Simulation summary

Crystal & Symmetry & System & Method & Remark & Result \\
\hline
gas-phase dissociation SiCl2(OiPr) → SiCl(OiPr) + Cl & - & - & CCSD(T)//ωB97X-D3(BJ) & not checked against measurements & bond dissociation energy at 0 K 2.64 eV \\
hydroxylated (-111) surface of monoclinic ZrO$_{2}$, with 4.5 bridging OH groups per nm² & - & reaction O-H* + HfCp(NMe2)3 → O-Hf(NMe2)3* + CpH (HfCp(NMe2)3 = (cyclopentadienyl)tris(dimethylamido)hafnium), 1.33 nm² cell & optB88-vdW//r2SCAN+rVV10 & r2SCAN+rVV10 missed its lab check on barriers; other bonds change too & TS energy relative to separated reactants -0.72 eV \\
Ag & Fm-3m, No. 225 & substrate-free layer, 1.42 nm thick, parallel to the (111) plane, 6 atomic layers, 300 K, current along [1-21] & PBEsol on rescaled r2SCAN geometries & not checked against measurements & ballistic-limit G/W (chemical potential shift Δμ = -0.2 eV) 15.5 G₀/nm; ballistic-limit G/W (chemical potential shift Δμ = -0.1 eV) 15.4 G₀/nm; ballistic-limit G/W (chemical potential shift Δμ = +0.1 eV) 15.9 G₀/nm; ballistic-limit G/W (chemical potential shift Δμ = +0.2 eV) 16.2 G₀/nm \\
elementary step WOCl* + * → WO* + Cl* on W(110) & - & - & optB88-vdW//rev-vdW-DF2 & the same calculation in rev-vdW-DF2 missed its lab check & forward barrier E$_{a}$,fwd, referenced to the adsorbed reactant 0.74 eV \\